Computed values

When interstitial C in wurtzite ZnO (P63mc) is calculated with DFT (r2SCAN), the minimum C–O interatomic distance in charge state +4 is 1.28 Å, the minimum C–O interatomic distance in charge state +2 is 1.28 Å and the minimum C–O interatomic distance in charge state +1 is 1.22 Å.
We ran DD-RSH-CAM on a C interstitial (C$_\text{i}$) in tetragonal SnO (remark: this charge state isn't settled) and found that its minimum C–O interatomic distance in charge state +2 is 1.26 Å and its minimum C–Sn interatomic distance in charge state -2 is 2.07 Å.